{"formula": "Hf2RbS4", "sg": "No. 11", "case": "spin-paired calculation", "xc": "r2SCAN+rVV10", "density ρ [g/cm³]": 5.21, "cohesive energy Ec [eV per atom]": 5.62, "N(EF) [per eV per atom]": 0.314}
{"formula": "NaPdSe", "sg": "No. 55", "xc": "r2SCAN", "mean atomic volume [Å³ per atom]": 21.3}
{"formula": "LuS3Sc", "sg": "No. 62", "xc": "HSE06", "calculated band gap Eg [eV]": 2.70}
{"formula": "FeHfSi", "sg": "No. 189", "xc": "r2SCAN", "density ρ [g/cm³]": 9.82, "energy relative to competing phases [meV per atom]": 16, "cohesive energy Ec [eV per atom]": 5.90, "N(EF) [per eV per atom]": 0.36}
{"formula": "AsF6K3", "sg": "No. 12", "xc": "r2SCAN", "magnetic moment per atom [μ_B/atom]": 0.00}
{"formula": "AgLuS2", "sg": "No. 109", "xc": "r2SCAN+rVV10", "mean atomic volume [Å³ per atom]": 20.7}
{"formula": "beta-potassium silyl", "xc": "r2SCAN", "calculated minimum direct band gap [eV]": 2.70}
{"formula": "KNdTiO4", "sg": "P4/nmm", "xc": "r2SCAN+rVV10", "E_form [eV per atom]": -3.30}